Relaxed structures from a DFT study of P at the coincidence interface of Cu(001) with TiN(001)

They can include metastable forms and reference structures, such as a clean host or a free molecule. Learned potentials proposed many of the starting structures, and made any amorphous part.

A periodic cell (Cu104N36PTi36), relaxed in r2SCAN with the first 31 atoms held:
177
Lattice="-7.5849 5.0566 0 -5.0566 -7.5849 0 3.7924 -2.5283 23.6599" pbc="T T T"
Ti -2.956 -7.203 19.231
Ti -5.434 -5.484 19.231
N -3.381 -5.057 19.236
Ti -1.305 -4.626 19.229
Ti -8.009 -3.838 19.235
Ti -3.754 -2.96 19.229
N -1.678 -2.529 19.236
Ti 0.374 -2.102 19.231
N 2.525 -1.682 19.234
Ti -2.104 -0.383 19.231
N -0.001 -0.001 19.191
Ti -4.635 1.309 19.235
N -2.529 1.681 19.234
N -0.866 -6.723 19.313
N 0.861 -4.191 19.315
N -5.921 -3.395 19.315
Ti -6.322 -1.265 19.269
N -4.193 -0.863 19.313
Cu -1.182 -6.408 21.412
Cu 1.172 -3.877 21.412
Cu -6.232 -3.709 21.412
Cu -3.877 -1.178 21.412
Cu -6.346 -6.317 21.674
Cu -3.788 -6.297 21.678
Cu -1.272 -1.289 21.678
Cu 1.286 -1.269 21.674
Cu -1.25 -8.886 21.751
Cu -3.756 -3.778 21.751
Cu -1.303 -3.808 21.751
Cu -3.809 1.3 21.751
Cu -6.322 -1.265 21.855
Cu -5.095 -6.311 1.543
Cu -10.144 -3.782 1.538
Cu -7.621 -3.772 1.539
Cu -5.081 1.275 1.538
Cu -2.557 1.284 1.538
Cu -7.604 3.811 1.548
Cu -5.079 -3.785 1.561
Cu -2.558 -3.776 1.558
Cu -7.613 -1.257 1.553
Cu -2.571 -1.256 1.563
Cu -10.129 -1.241 1.561
Cu -5.088 -1.235 1.552
Cu -7.618 1.291 1.563
Cu -6.37 -5.034 3.322
Cu -3.837 -5.042 3.344
Cu -11.414 -2.501 3.333
Cu -8.899 -2.513 3.341
Cu -6.366 -2.508 3.337
Cu -3.842 -2.502 3.349
Cu -1.305 -2.498 3.347
Cu -6.362 0.028 3.341
Cu -3.829 0.036 3.347
Cu -1.31 0.023 3.331
Cu -6.35 2.555 3.333
Cu -3.836 2.551 3.328
Cu -8.891 0.024 3.353
Cu -5.132 -6.291 5.115
Cu -10.159 -3.773 5.14
Cu -7.649 -3.787 5.122
Cu -5.14 -3.777 5.115
Cu -2.594 -3.759 5.123
Cu -10.185 -1.249 5.143
Cu -7.644 -1.247 5.11
Cu -5.114 -1.228 5.116
Cu -2.57 -1.218 5.131
Cu -0.034 -1.225 5.109
Cu -7.621 1.314 5.114
Cu -5.096 1.321 5.132
Cu -2.576 1.323 5.135
Cu -3.884 -7.605 6.916
Cu -3.946 -5.038 6.895
Cu -8.898 -2.534 6.903
Cu -6.41 -2.521 6.891
Cu -3.887 -2.503 6.865
Cu -1.271 -2.453 6.888
Cu -6.392 0.05 6.864
Cu -8.898 0.051 6.853
Cu -3.846 0.078 6.876
Cu -1.314 0.102 6.912
Cu -8.896 -5.012 7.032
Cu -6.432 -5.003 7.013
Cu -6.35 2.578 6.968
Cu -2.613 -6.361 8.486
Cu -2.61 -3.754 8.498
Cu -2.601 -1.128 8.531
Cu -5.159 -1.332 8.575
Cu -7.686 -1.085 8.688
Cu -5.094 1.215 8.663
Cu -5.195 -6.271 8.757
Cu -7.649 -3.597 8.767
Cu -0.081 -1.184 8.765
Cu -7.669 1.396 8.78
Cu -5.146 -3.787 8.909
Cu -10.161 -3.92 9.071
Cu -2.644 1.536 9.225
Cu -3.37 -5.089 10.28
Cu -1.752 -2.475 10.27
P -6.339 0.253 10.339
Cu -9.068 -2.096 10.412
Cu -3.919 -0.464 10.377
Cu -3.944 -7.417 10.49
Cu -6.424 -2.153 10.558
Cu -1.441 -0.121 10.669
Cu -5.673 -5.323 10.999
Cu -1.045 -4.728 10.953
Cu -4.048 -2.886 10.993
Cu 0.578 -2.189 10.969
Cu -4.62 1.78 10.993
Cu -7.902 -4.097 11.081
Ti -3.341 -5.106 12.947
Ti -6.686 0.786 12.949
Ti -5.032 -7.58 12.995
N -2.935 -7.177 12.988
N -5.468 -5.48 12.998
N -1.222 -4.658 12.963
Ti -10.107 -4.132 13.01
N -7.995 -3.808 13.034
Ti -5.896 -3.36 13.031
N -3.777 -2.959 12.982
Ti -1.67 -2.504 12.962
N 0.451 -2.131 12.974
Ti -8.378 -1.707 13.015
N -6.304 -1.297 13.039
Ti -4.218 -0.87 13.013
N -2.07 -0.43 12.96
N -4.603 1.245 12.991
Ti -2.522 1.601 12.994
N -3.352 -5.065 15.016
N -1.669 -2.54 15.013
N 0.013 -0.011 15.026
N -2.517 1.669 15.033
N -5.047 3.365 15.036
Ti -2.934 -7.157 15.09
Ti -5.464 -5.482 15.068
Ti -1.238 -4.635 15.066
Ti -7.993 -3.818 15.084
N -5.884 -3.382 15.066
Ti -3.77 -2.975 15.07
Ti 0.437 -2.135 15.059
N -8.412 -1.694 15.059
Ti -6.306 -1.269 15.119
N -4.198 -0.858 15.051
Ti -2.094 -0.438 15.08
N -6.724 0.829 15.051
Ti -4.634 1.263 15.073
N -2.942 -7.169 17.197
Ti -0.831 -6.741 17.184
N -5.469 -5.482 17.186
Ti -3.359 -5.069 17.158
N -1.256 -4.638 17.188
Ti 0.851 -4.228 17.188
N -7.999 -3.796 17.202
Ti -5.893 -3.371 17.187
N -3.785 -2.955 17.191
Ti -1.681 -2.53 17.15
N 0.422 -2.115 17.182
Ti 2.528 -1.687 17.156
N -6.314 -1.269 17.237
Ti -4.211 -0.85 17.182
N -2.103 -0.427 17.191
Ti 0.003 -0.004 17.152
N -4.632 1.258 17.197
Ti -2.521 1.672 17.159
Cu -2.528 -7.554 23.395
Cu -0.012 -7.6 23.433
Cu -2.523 -5.076 23.44
Cu -0.04 -5.054 23.43
Cu -7.567 -5.027 23.434
Cu -5.096 -5.033 23.392
Cu -5.045 -2.518 23.433
Cu -2.568 -2.489 23.431
Cu 0.007 -2.536 23.397
Cu 2.479 -2.545 23.432
Cu -5.078 0.034 23.433
Cu -2.559 -0.017 23.395
Cu -0.015 0.008 23.419

A periodic cell (Cu104N36PTi36), relaxed in r2SCAN with the first 31 atoms held:
177
Lattice="-7.5849 5.0566 0 -5.0566 -7.5849 0 3.7924 -2.5283 23.6599" pbc="T T T"
Ti -2.956 -7.203 19.231
Ti -5.434 -5.484 19.231
N -3.381 -5.057 19.236
Ti -1.305 -4.626 19.229
Ti -8.009 -3.838 19.235
Ti -3.754 -2.96 19.229
N -1.678 -2.529 19.236
Ti 0.374 -2.102 19.231
N 2.525 -1.682 19.234
Ti -2.104 -0.383 19.231
N -0.001 -0.001 19.191
Ti -4.635 1.309 19.235
N -2.529 1.681 19.234
N -0.866 -6.723 19.313
N 0.861 -4.191 19.315
N -5.921 -3.395 19.315
Ti -6.322 -1.265 19.269
N -4.193 -0.863 19.313
Cu -1.182 -6.408 21.412
Cu 1.172 -3.877 21.412
Cu -6.232 -3.709 21.412
Cu -3.877 -1.178 21.412
Cu -6.346 -6.317 21.674
Cu -3.788 -6.297 21.678
Cu -1.272 -1.289 21.678
Cu 1.286 -1.269 21.674
Cu -1.25 -8.886 21.751
Cu -3.756 -3.778 21.751
Cu -1.303 -3.808 21.751
Cu -3.809 1.3 21.751
Cu -6.322 -1.265 21.855
Cu -5.023 -6.322 1.547
Cu -10.076 -3.79 1.538
Cu -7.549 -3.782 1.536
Cu -5.009 1.265 1.539
Cu -2.483 1.276 1.537
Cu -7.534 3.804 1.546
Cu -5.007 -3.796 1.56
Cu -2.485 -3.786 1.557
Cu -10.059 -1.252 1.56
Cu -7.542 -1.271 1.55
Cu -2.497 -1.265 1.562
Cu -5.016 -1.247 1.553
Cu -7.549 1.28 1.563
Cu -3.727 -5.052 3.342
Cu -8.784 -5.046 3.32
Cu -6.263 -5.045 3.326
Cu -11.307 -2.517 3.34
Cu -8.791 -2.529 3.344
Cu -6.261 -2.521 3.337
Cu -3.733 -2.516 3.348
Cu -1.202 -2.512 3.348
Cu -8.78 0.005 3.346
Cu -6.26 0.008 3.338
Cu -3.723 0.019 3.342
Cu -1.205 0.007 3.339
Cu -6.251 2.535 3.326
Cu -4.982 -6.292 5.105
Cu -10.018 -3.812 5.131
Cu -7.502 -3.802 5.125
Cu -4.985 -3.786 5.119
Cu -2.446 -3.783 5.118
Cu -10.03 -1.262 5.139
Cu -7.505 -1.26 5.131
Cu 0.105 -1.262 5.109
Cu -4.978 -1.247 5.115
Cu -2.44 -1.241 5.141
Cu -7.488 1.282 5.12
Cu -4.971 1.3 5.114
Cu -2.453 1.306 5.127
Cu -1.129 0.078 6.849
Cu -3.703 -7.624 6.869
Cu -3.74 -5.053 6.911
Cu -8.738 -2.584 6.888
Cu -6.201 -2.534 6.895
Cu -3.692 -2.532 6.887
Cu -1.095 -2.495 6.901
Cu -8.758 0.043 6.892
Cu -6.213 0.051 6.886
Cu -3.72 0.067 6.867
Cu -8.735 -5.06 7.043
Cu -6.257 -5.041 6.979
Cu -6.164 2.538 6.996
Cu -2.408 -1.11 8.444
Cu -2.436 -6.433 8.499
Cu -2.405 -3.728 8.643
Cu -7.434 -1.174 8.553
Cu -4.963 -6.311 8.727
Cu -7.464 -3.699 8.72
Cu -4.922 -1.331 8.672
Cu 0.24 -1.224 8.749
Cu -4.933 1.161 8.745
Cu -4.919 -3.818 8.787
Cu -7.505 1.336 8.811
Cu -9.888 -3.997 9.184
Cu -2.49 1.497 9.343
Cu -3.327 -5.18 10.263
Cu -1.563 -2.203 10.318
Cu -6.24 -2.503 10.424
Cu -8.702 -1.887 10.363
Cu -3.534 -0.512 10.449
Cu -6.269 -0.068 10.437
P -0.886 0.009 10.383
Cu -3.466 -7.542 10.768
Cu -5.69 -5.071 10.9
Cu 0.786 -2.483 10.913
Cu -1.08 -4.508 10.966
Cu -3.86 -2.935 10.981
Cu -8.055 -4.088 11.066
Cu -4.549 1.575 11.084
N -3.015 -7.184 12.916
Ti -0.098 -0.022 12.922
N -5.526 -5.484 12.958
Ti -3.402 -5.099 12.954
N -1.284 -4.646 12.975
Ti -10.162 -4.163 13.006
N -8.049 -3.794 13.019
Ti -5.932 -3.34 13.015
N -3.83 -2.958 12.992
Ti -1.727 -2.512 12.988
N 0.392 -2.116 12.964
Ti -8.397 -1.673 12.964
N -6.344 -1.265 13.015
Ti -4.274 -0.848 13
Ti -6.752 0.808 13.03
N -4.66 1.26 13.035
Ti -2.542 1.618 13.015
N -2.171 -0.432 13.057
N -3.396 -5.068 15.01
N -1.713 -2.541 15.028
N -8.455 -1.688 15.039
N -0.032 -0.006 15.019
N -2.552 1.683 15.038
N -5.087 3.373 15.034
Ti -2.985 -7.165 15.056
Ti -5.495 -5.487 15.068
Ti -1.294 -4.65 15.069
Ti -8.035 -3.788 15.068
N -5.923 -3.377 15.057
Ti -3.814 -2.962 15.075
Ti 0.392 -2.106 15.068
Ti -6.347 -1.27 15.12
N -4.242 -0.851 15.063
Ti -2.135 -0.439 15.095
N -6.767 0.839 15.064
Ti -4.657 1.27 15.082
N -2.961 -7.167 17.18
Ti -0.85 -6.743 17.186
N -5.486 -5.48 17.184
Ti -3.383 -5.072 17.15
N -1.277 -4.64 17.19
Ti 0.831 -4.223 17.179
N -8.017 -3.792 17.196
Ti -5.911 -3.367 17.18
N -3.806 -2.955 17.193
Ti -1.7 -2.527 17.158
N 0.406 -2.111 17.186
Ti 2.508 -1.679 17.155
N -6.334 -1.268 17.237
Ti -4.237 -0.848 17.195
N -2.122 -0.423 17.202
Ti -0.012 -0.001 17.157
N -4.649 1.263 17.202
Ti -2.533 1.68 17.161
Cu -5.038 -7.583 23.418
Cu -2.492 -7.557 23.393
Cu 0.024 -7.61 23.433
Cu -2.485 -5.086 23.434
Cu -0.004 -5.053 23.432
Cu -7.531 -5.03 23.428
Cu -5.061 -5.039 23.397
Cu -5.009 -2.519 23.43
Cu -2.529 -2.499 23.44
Cu 0.043 -2.542 23.393
Cu 2.515 -2.548 23.434
Cu -5.039 0.024 23.432
Cu -2.525 -0.022 23.395

A periodic cell (Cu104N36PTi36), relaxed in r2SCAN with the first 31 atoms held:
177
Lattice="-7.5849 5.0566 0 -5.0566 -7.5849 0 3.7924 -2.5283 23.6599" pbc="T T T"
Ti -2.956 -7.203 19.231
Ti -5.434 -5.484 19.231
N -3.381 -5.057 19.236
Ti -1.305 -4.626 19.229
Ti -8.009 -3.838 19.235
Ti -3.754 -2.96 19.229
N -1.678 -2.529 19.236
Ti 0.374 -2.102 19.231
N 2.525 -1.682 19.234
Ti -2.104 -0.383 19.231
N -0.001 -0.001 19.191
Ti -4.635 1.309 19.235
N -2.529 1.681 19.234
N -0.866 -6.723 19.313
N 0.861 -4.191 19.315
N -5.921 -3.395 19.315
Ti -6.322 -1.265 19.269
N -4.193 -0.863 19.313
Cu -1.182 -6.408 21.412
Cu 1.172 -3.877 21.412
Cu -6.232 -3.709 21.412
Cu -3.877 -1.178 21.412
Cu -6.346 -6.317 21.674
Cu -3.788 -6.297 21.678
Cu -1.272 -1.289 21.678
Cu 1.286 -1.269 21.674
Cu -1.25 -8.886 21.751
Cu -3.756 -3.778 21.751
Cu -1.303 -3.808 21.751
Cu -3.809 1.3 21.751
Cu -6.322 -1.265 21.855
Cu -5.096 -6.311 1.533
Cu -10.141 -3.783 1.533
Cu -7.618 -3.771 1.523
Cu -2.557 -3.779 1.545
Cu -7.609 -1.262 1.541
Cu -2.569 -1.259 1.55
Cu -10.13 -1.243 1.548
Cu -5.085 -1.239 1.538
Cu -5.076 1.275 1.523
Cu -2.554 1.28 1.527
Cu -7.605 3.809 1.532
Cu -5.077 -3.788 1.552
Cu -7.622 1.287 1.551
Cu -6.372 -5.033 3.303
Cu -3.834 -5.041 3.33
Cu -11.416 -2.503 3.316
Cu -8.89 -2.514 3.327
Cu -6.357 -2.507 3.325
Cu -3.841 -2.502 3.334
Cu -1.312 -2.502 3.331
Cu -8.886 0.014 3.329
Cu -6.35 0.024 3.315
Cu -3.828 0.027 3.329
Cu -1.312 0.013 3.315
Cu -6.355 2.548 3.308
Cu -3.831 2.547 3.309
Cu -5.137 -6.284 5.078
Cu -10.169 -3.781 5.102
Cu -7.633 -3.786 5.092
Cu -5.136 -3.776 5.104
Cu -2.589 -3.768 5.095
Cu -10.173 -1.246 5.111
Cu -7.607 -1.232 5.095
Cu -5.108 -1.225 5.125
Cu -2.586 -1.221 5.131
Cu -0.049 -1.239 5.081
Cu -7.622 1.288 5.079
Cu -5.1 1.307 5.098
Cu -2.573 1.304 5.106
Cu -3.892 -7.595 6.841
Cu -8.875 -2.523 6.809
Cu -1.281 -2.505 6.848
Cu -8.89 0.044 6.843
Cu -8.912 -5.009 6.915
Cu -3.929 -5.048 6.867
Cu -6.397 -2.538 6.911
Cu -3.885 -2.526 6.853
Cu -6.363 0.084 6.902
Cu -3.852 0.119 6.908
Cu -1.301 0.084 6.886
Cu -6.38 2.562 6.897
Cu -6.436 -5.024 6.987
Cu -2.579 -6.382 8.422
Cu -2.631 -3.774 8.54
Cu -2.573 -1.193 8.455
Cu -5.126 -1.268 8.57
Cu -7.639 -1.161 8.613
Cu -5.14 -6.31 8.727
Cu -7.76 -3.713 8.719
Cu -0.072 -1.255 8.685
Cu -5.12 1.41 8.721
Cu -5.129 -3.823 8.829
Cu -7.704 1.317 8.764
Cu -2.603 1.351 8.995
P -9.932 -4.154 9.945
Cu -3.365 -5.225 10.271
Cu -1.715 -2.434 10.26
Cu -3.889 -7.582 10.412
Cu -6.361 -2.428 10.409
Cu -8.971 -2.031 10.385
Cu -3.773 -0.618 10.374
Cu -6.311 0.009 10.369
Cu -1.337 -0.076 10.564
Cu 0.615 -2.455 10.929
Cu -5.669 -5.277 10.965
Cu -1.082 -4.678 10.978
Cu -3.992 -3.01 10.991
Cu -7.921 -4.159 11.121
Cu -4.523 1.499 11.133
Ti -1.668 -2.497 12.948
Ti -5.024 -7.593 12.991
N -2.933 -7.181 13
N -5.464 -5.491 12.995
Ti -3.341 -5.114 12.956
N -1.233 -4.654 12.988
Ti -10.106 -4.153 12.975
Ti -5.897 -3.356 13.018
N -3.784 -2.959 12.986
N 0.459 -2.128 12.979
Ti -8.36 -1.687 13.002
N -6.305 -1.28 13.023
Ti -4.247 -0.868 12.966
N -2.067 -0.431 12.975
Ti -6.719 0.789 13.03
Ti -2.466 1.582 13.034
N -7.99 -3.8 13.054
N -4.603 1.244 13.051
N -3.353 -5.066 15.019
N -1.67 -2.54 15.013
N 0.017 -0.013 15.025
N -2.506 1.667 15.048
N -5.043 3.362 15.036
Ti -2.922 -7.171 15.089
Ti -5.45 -5.479 15.077
Ti -1.263 -4.637 15.076
Ti -8.001 -3.812 15.086
N -5.885 -3.383 15.063
Ti -3.772 -2.96 15.067
Ti 0.442 -2.121 15.071
N -8.41 -1.692 15.057
Ti -6.3 -1.277 15.124
N -4.2 -0.858 15.051
Ti -2.102 -0.452 15.086
N -6.728 0.831 15.063
Ti -4.616 1.258 15.084
Ti -2.529 -9.266 17.165
N -2.941 -7.168 17.199
Ti -0.83 -6.746 17.19
N -5.467 -5.482 17.19
Ti -3.36 -5.071 17.16
N -1.256 -4.638 17.193
Ti 0.851 -4.225 17.183
N -7.996 -3.798 17.204
Ti -5.89 -3.366 17.187
N -3.786 -2.957 17.19
Ti -1.686 -2.523 17.156
N 0.422 -2.115 17.188
N -6.315 -1.268 17.24
Ti -4.215 -0.853 17.193
N -2.103 -0.426 17.195
Ti 0.009 -0.009 17.154
N -4.631 1.257 17.202
Ti -2.517 1.67 17.16
Cu -2.527 -7.555 23.388
Cu -0.013 -7.601 23.425
Cu -2.52 -5.079 23.432
Cu -0.04 -5.056 23.425
Cu -7.565 -5.029 23.429
Cu -5.096 -5.034 23.388
Cu -5.045 -2.52 23.426
Cu -2.568 -2.489 23.427
Cu 0.008 -2.537 23.39
Cu 2.479 -2.546 23.422
Cu -5.077 0.032 23.426
Cu -2.558 -0.019 23.39
Cu -0.015 0.009 23.413

A periodic cell (Cu104N36PTi36), relaxed in r2SCAN with the first 31 atoms held:
177
Lattice="-7.5849 5.0566 0 -5.0566 -7.5849 0 3.7924 -2.5283 23.6599" pbc="T T T"
Ti -2.956 -7.203 19.231
Ti -5.434 -5.484 19.231
N -3.381 -5.057 19.236
Ti -1.305 -4.626 19.229
Ti -8.009 -3.838 19.235
Ti -3.754 -2.96 19.229
N -1.678 -2.529 19.236
Ti 0.374 -2.102 19.231
N 2.525 -1.682 19.234
Ti -2.104 -0.383 19.231
N -0.001 -0.001 19.191
Ti -4.635 1.309 19.235
N -2.529 1.681 19.234
N -0.866 -6.723 19.313
N 0.861 -4.191 19.315
N -5.921 -3.395 19.315
Ti -6.322 -1.265 19.269
N -4.193 -0.863 19.313
Cu -1.182 -6.408 21.412
Cu 1.172 -3.877 21.412
Cu -6.232 -3.709 21.412
Cu -3.877 -1.178 21.412
Cu -6.346 -6.317 21.674
Cu -3.788 -6.297 21.678
Cu -1.272 -1.289 21.678
Cu 1.286 -1.269 21.674
Cu -1.25 -8.886 21.751
Cu -3.756 -3.778 21.751
Cu -1.303 -3.808 21.751
Cu -3.809 1.3 21.751
Cu -6.322 -1.265 21.855
Cu -5.071 -6.316 1.548
Cu -10.118 -3.785 1.542
Cu -7.594 -3.776 1.539
Cu -5.056 1.269 1.537
Cu -2.529 1.276 1.541
Cu -7.582 3.806 1.549
Cu -5.054 -3.79 1.565
Cu -2.533 -3.78 1.562
Cu -7.588 -1.266 1.553
Cu -2.544 -1.264 1.566
Cu -10.103 -1.246 1.565
Cu -5.063 -1.245 1.555
Cu -7.599 1.284 1.564
Cu -8.854 -5.043 3.325
Cu -6.337 -5.04 3.327
Cu -3.799 -5.047 3.346
Cu -11.377 -2.513 3.336
Cu -6.33 -2.514 3.348
Cu -6.325 0.018 3.337
Cu -3.793 0.025 3.344
Cu -1.276 0.01 3.342
Cu -6.317 2.539 3.326
Cu -8.857 -2.521 3.351
Cu -3.806 -2.506 3.36
Cu -1.27 -2.508 3.361
Cu -8.848 0.013 3.357
Cu -5.084 -6.3 5.104
Cu -10.115 -3.803 5.137
Cu -7.602 -3.797 5.134
Cu -5.093 -3.785 5.12
Cu -2.542 -3.775 5.122
Cu -10.132 -1.261 5.139
Cu 0.021 -1.252 5.115
Cu -7.583 -1.244 5.132
Cu -5.07 -1.224 5.138
Cu -7.558 1.292 5.133
Cu -5.054 1.3 5.123
Cu -2.538 1.312 5.143
Cu -2.534 -1.219 5.153
Cu -3.831 -7.625 6.893
Cu -3.883 -5.065 6.892
Cu -8.851 -2.551 6.889
Cu -6.343 -2.523 6.907
Cu -3.829 -2.524 6.867
Cu -1.204 -2.481 6.872
Cu -8.855 0.033 6.868
Cu -3.792 0.079 6.927
Cu -1.244 0.093 6.904
Cu -8.829 -5.01 7.038
Cu -6.364 -5.02 7.01
Cu -6.332 0.053 6.95
Cu -6.276 2.557 7.029
Cu -2.579 -6.42 8.493
Cu -2.569 -3.777 8.514
Cu -2.487 -1.18 8.49
Cu -5.07 -1.347 8.637
P -4.95 1.234 8.636
Cu -7.647 -1.134 8.662
Cu -5.119 -6.3 8.772
Cu -7.583 -3.623 8.759
Cu 0.024 -1.198 8.775
Cu -7.683 1.384 8.792
Cu -5.077 -3.809 8.869
Cu -10.062 -4.042 9.243
Cu -2.595 1.501 9.223
Cu -3.353 -5.124 10.277
Cu -1.727 -2.459 10.286
Cu -6.257 0.13 10.281
Cu -8.966 -2.049 10.403
Cu -3.706 -0.544 10.414
Cu -6.384 -2.318 10.509
Cu -3.819 -7.472 10.564
Cu -1.275 -0.104 10.583
Cu -5.681 -5.271 10.974
Cu -1.028 -4.69 10.971
Cu -4.027 -2.92 10.997
Cu 0.59 -2.301 10.984
Cu -4.582 1.658 11.01
Cu -7.962 -4.126 11.081
Ti -3.356 -5.107 12.94
N -2.958 -7.18 12.973
N -5.488 -5.48 12.986
N -1.247 -4.655 12.971
Ti -10.122 -4.143 12.997
N -8.01 -3.804 13.029
Ti -5.908 -3.359 13.031
N -3.798 -2.955 12.986
Ti -1.693 -2.497 12.959
N 0.434 -2.122 12.991
Ti -8.373 -1.692 12.987
N -6.319 -1.281 13.021
Ti -4.264 -0.857 12.981
N -2.088 -0.426 12.979
Ti 0.004 -0.005 12.996
Ti -6.717 0.797 12.996
N -4.625 1.252 12.977
Ti -2.518 1.596 13.001
N -3.366 -5.065 15.011
N -1.684 -2.538 15.015
N -4.214 -0.853 15.05
N 0.001 -0.008 15.027
N -2.527 1.673 15.035
N -5.058 3.365 15.032
Ti -2.938 -7.16 15.083
Ti -5.474 -5.48 15.067
Ti -1.264 -4.638 15.063
Ti -8.011 -3.808 15.074
N -5.897 -3.38 15.064
Ti -3.782 -2.962 15.068
Ti 0.422 -2.124 15.062
N -8.424 -1.691 15.051
Ti -6.318 -1.271 15.117
Ti -2.115 -0.44 15.082
N -6.739 0.835 15.051
Ti -4.635 1.263 15.064
N -2.947 -7.168 17.192
Ti -0.837 -6.74 17.188
N -5.474 -5.48 17.185
Ti -3.363 -5.071 17.16
N -1.262 -4.637 17.186
Ti 0.843 -4.226 17.183
N -8.004 -3.795 17.199
Ti -5.896 -3.368 17.185
N -3.793 -2.955 17.189
Ti -1.693 -2.526 17.156
N 0.417 -2.113 17.184
Ti 2.523 -1.682 17.156
N -6.321 -1.268 17.235
Ti -4.22 -0.849 17.187
N -2.109 -0.425 17.193
Ti 0.001 -0.003 17.155
N -4.638 1.261 17.195
Ti -2.526 1.67 17.157
Cu -5.059 -7.58 23.421
Cu -2.516 -7.556 23.395
Cu 0 -7.604 23.435
Cu -2.509 -5.081 23.438
Cu -0.028 -5.056 23.433
Cu -7.554 -5.029 23.434
Cu -5.084 -5.037 23.395
Cu -5.034 -2.52 23.433
Cu -2.555 -2.494 23.437
Cu 0.02 -2.54 23.398
Cu 2.492 -2.547 23.433
Cu -5.064 0.029 23.433
Cu -2.547 -0.019 23.398
